bare tungsten(110), 1,3-dimethylimidazol-2-ylidene adsorbed, in-plane cell area 1.13 nm²
functional: r²SCAN+rVV10
change in the cell's dipole moment on adsorption (positive if its positive end points outward): 0.85 e Å
change in work function on adsorption: -1.36 eV
zero-point correction to the adsorption energy: -0.02 eV
harmonic entropy of adsorption (250 °C, 1 bar): -215 J/(mol K)

methylated amorphous SiO2 (a model of SiOCH), with 2.8 Si-CH3 and 1.4 OH per nm², 3-hexyne adsorbed, 1.45 nm² cell
functional: r²SCAN+rVV10
remark: one patch of a glass that a learned potential made; the slab may have a lower form
change in the cell's dipole moment on adsorption (positive if its positive end points outward): 0.09 e Å
zero-point correction to the adsorption energy: 0.03 eV
harmonic entropy of adsorption (250 °C, 1 bar): -161 J/(mol K)

Cl-covered m-HfO2(-111) (terminal: 2.3 nm⁻², bridging: 6.9 nm⁻²), (dimethylamino)trimethylsilane adsorbed, in-plane cell area 1.31 nm²
functional: r²SCAN+rVV10
remark: includes the strain of a crowded layer
change in the cell's dipole moment on adsorption (positive if its positive end points outward): 0.12 e Å
zero-point correction to the adsorption energy: 0.03 eV
harmonic entropy of adsorption (250 °C, 1 bar): -175 J/(mol K)

H-passivated Si(110) with a single H bonded to every outermost Si atom, AsH3 adsorbed, in-plane cell area 1.25 nm²
functional: r²SCAN+rVV10
change in the cell's dipole moment on adsorption (positive if its positive end points outward): 0.04 e Å
zero-point correction to the adsorption energy: 0.02 eV
harmonic entropy of adsorption (250 °C, 1 bar): -108 J/(mol K)

bare copper(111), H2O adsorbed on a full inhibitor layer of HCOOH (bound by HCOOH → CHO2* + ½ H2; 6.7 per nm²), in-plane cell area 1.48 nm²
functional: r²SCAN+rVV10
remark: includes a rearrangement of the surface
change in the cell's dipole moment on adsorption (positive if its positive end points outward): 0.01 e Å
change in work function on adsorption: 0.00 eV
zero-point correction to the adsorption energy: 0.15 eV
harmonic entropy of adsorption (250 °C, 1 bar): -164 J/(mol K)

bare a-Al2O3, MoF6 adsorbed, in-plane cell area 1.11 nm²
functional: r²SCAN+rVV10
remark: one patch of a glass that a learned potential made; the adsorbed molecule has a nearly broken bond
change in the cell's dipole moment on adsorption (positive if its positive end points outward): -0.19 e Å
zero-point correction to the adsorption energy: 0.06 eV
harmonic entropy of adsorption (250 °C, 1 bar): -191 J/(mol K)

TiN(111) fully covered by F atoms sitting where the next N layer would be, H2 adsorbed, in-plane cell area 0.93 nm²
functional: r²SCAN+rVV10
change in the cell's dipole moment on adsorption (positive if its positive end points outward): 0.00 e Å
change in work function on adsorption: 0.00 eV
zero-point correction to the adsorption energy: 0.03 eV
harmonic entropy of adsorption (250 °C, 1 bar): -45 J/(mol K)

a-Si3N4 with 4.3 NH2/nm² and 4.3 NH/nm², (1-ethyl-1,4-cyclohexadiene)(ethylbenzene)ruthenium adsorbed, in-plane cell area 1.16 nm²
functional: r²SCAN+rVV10
remark: crowded by its periodic images; one patch of a glass that a learned potential made; the slab has a lower form
change in the cell's dipole moment on adsorption (positive if its positive end points outward): -0.14 e Å
zero-point correction to the adsorption energy: 0.02 eV
harmonic entropy of adsorption (250 °C, 1 bar): -196 J/(mol K)

bare Ru(0001), pivalic acid adsorbed, 1.01 nm² cell
functional: r²SCAN+rVV10
change in the cell's dipole moment on adsorption (positive if its positive end points outward): 0.57 e Å
change in work function on adsorption: -1.03 eV
zero-point correction to the adsorption energy: -0.01 eV
harmonic entropy of adsorption (250 °C, 1 bar): -177 J/(mol K)

hydroxylated monoclinic ZrO2(-111), with 4.5 bridging OH per nm², bis(ethylcyclopentadienyl)ruthenium adsorbed, 1.33 nm² cell
functional: r²SCAN+rVV10
change in the cell's dipole moment on adsorption (positive if its positive end points outward): 0.35 e Å
zero-point correction to the adsorption energy: 0.03 eV
harmonic entropy of adsorption (250 °C, 1 bar): -188 J/(mol K)

NH2/OH/NH-terminated amorphous Si2N2O (1.7, 3.4 and 3.4 groups/nm², respectively), bis(ethylcyclopentadienyl)ruthenium adsorbed, in-plane cell area 1.18 nm²
functional: r²SCAN+rVV10
remark: one patch of a glass that a learned potential made; the slab has a lower form
change in the cell's dipole moment on adsorption (positive if its positive end points outward): 0.26 e Å
zero-point correction to the adsorption energy: 0.03 eV
harmonic entropy of adsorption (250 °C, 1 bar): -182 J/(mol K)

a-TiO2 (OH coverage 4.1 nm⁻²) after Ru(dmbd)(CO)3(g) → Ru(dmbd)(CO)2(ads) + CO(g), H2 adsorbed, in-plane cell area 1.46 nm²
functional: r²SCAN+rVV10
remark: one patch of a glass that a learned potential made
change in the cell's dipole moment on adsorption (positive if its positive end points outward): 0.13 e Å
zero-point correction to the adsorption energy: 0.08 eV
harmonic entropy of adsorption (250 °C, 1 bar): -87 J/(mol K)